According to harmonic transition-state theory on RPBE//rev-vdW-DF2, CH2CH* + O* → C2H2* + OH* on Co(0001) has a common logarithm of the rate constant of the forward reaction in s⁻¹ per site, at 200 °C and unit coverages of 4.1, a common logarithm of the rate constant of the forward reaction in s⁻¹ per site, at 300 °C and unit coverages of 5.7, a common logarithm of the rate constant of the forward reaction in s⁻¹ per site, at 400 °C and unit coverages of 6.8 and a log10(k_rev/s⁻¹) at 300 °C, per site at unit coverages of 2.1.
According to harmonic transition-state theory on RPBE//rev-vdW-DF2, the elementary step *AlH(N(CH3)3) → *Al(N(CH3)3) + *H on the Al/Sc termination of Al3Sc(111) has a log10 of the rate constant of the forward reaction in s⁻¹ at 200 °C of 10.2, a log10 of the rate constant of the forward reaction in s⁻¹ at 300 °C of 10.7, a log10 of the rate constant of the forward reaction in s⁻¹ at 400 °C of 11.1 and a log10(k_rev/s⁻¹) at 300 °C, per site at unit coverages of 7.7.
At the harmonic transition-state theory on r2SCAN+rVV10//rev-vdW-DF2 level, CH2CO* + O* → CHCO* + OH* on Ir(111) (remark: the same calculation in rev-vdW-DF2 missed its lab check on barriers) shows a common logarithm of the rate constant of the forward reaction in s⁻¹ per site, at 200 °C and unit coverages of -0.1, a common logarithm of the rate constant of the forward reaction in s⁻¹ per site, at 300 °C and unit coverages of 2.3, a common logarithm of the rate constant of the forward reaction in s⁻¹ per site, at 400 °C and unit coverages of 4.1 and a log10(k_rev/s⁻¹) at 300 °C, per site at unit coverages of 2.4.
At the harmonic transition-state theory on r2SCAN+rVV10//rev-vdW-DF2 level, scission of surface-bound SiF3CH3 into surface-bound CH3 and SiF3 on Ru(0001) (remark: the same calculation in rev-vdW-DF2 missed its lab check on barriers) shows a log10 of the rate constant of the forward reaction in s⁻¹ at 200 °C of 5.5, a log10 of the rate constant of the forward reaction in s⁻¹ at 300 °C of 6.4, a log10 of the rate constant of the forward reaction in s⁻¹ at 400 °C of 7.1, a log10(k_rev/s⁻¹) at 300 °C, per site at unit coverages of -2.0 and a reactive sticking coefficient at 300 °C (log10) of -5.3.
According to harmonic transition-state theory on rev-vdW-DF2, the reaction AlH2(N(CH3)3)* → AlH(N(CH3)3)* + H* on Cu(111) (remark: this method missed its lab check on barriers) has a log10 of the rate constant of the forward reaction in s⁻¹ at 200 °C of 12.5, a log10 of the rate constant of the forward reaction in s⁻¹ at 300 °C of 12.6, a log10 of the rate constant of the forward reaction in s⁻¹ at 400 °C of 12.8 and a log10(k_rev/s⁻¹) at 300 °C, per site at unit coverages of 12.3.
According to harmonic transition-state theory on optB88-vdW//rev-vdW-DF2, scission of surface-bound CH3CH(CH2)NC(CH2)NC(CH3)CH3 into surface-bound CH3CH(CH2)NC(CH2)N and CH3CCH3 on the Ni/Si termination of NiSi(111) (remark: the same calculation in rev-vdW-DF2 missed its lab check on barriers; the surface itself rearranges) has a log10 of the rate constant of the forward reaction in s⁻¹ at 200 °C of 7.7, a log10 of the rate constant of the forward reaction in s⁻¹ at 300 °C of 9.1 and a log10 of the rate constant of the forward reaction in s⁻¹ at 400 °C of 10.0.
According to harmonic transition-state theory on optB88-vdW//rev-vdW-DF2, the reaction Mo(N(CH3)2)4* → Mo(CH3NCH2)(N(CH3)2)3* + H* on Mo(110) precovered with 3.4 N(CH3)2 per nm² (1.75 nm² cell) (remark: the same calculation in rev-vdW-DF2 missed its lab check on clean surfaces' barriers; the barrier may be too low, as DFT didn't follow the whole path; may be too fast, as any rise to the separated fragments isn't counted) has a log10 of the rate constant of the forward reaction in s⁻¹ at 200 °C of 11.3, a log10 of the rate constant of the forward reaction in s⁻¹ at 300 °C of 11.6, a log10 of the rate constant of the forward reaction in s⁻¹ at 400 °C of 11.8 and a log10 of the reactive sticking coefficient at 300 °C, neglecting site blocking by the layer of -4.2.
At the harmonic transition-state theory on optB88-vdW//rev-vdW-DF2 level, the TiSi2(131) surface step Si2H6(ad) → SiH3SiH2(ad) + H(ad) (Strukturbericht C54, Si/Ti-terminated, cell edges a < b < c) (remark: the same calculation in rev-vdW-DF2 missed its lab check on barriers) shows a log10 of the rate constant of the forward reaction in s⁻¹ at 200 °C of 12.7, a log10 of the rate constant of the forward reaction in s⁻¹ at 300 °C of 12.8, a log10 of the rate constant of the forward reaction in s⁻¹ at 400 °C of 12.8 and a reactive sticking coefficient at 300 °C (log10) of 0.0.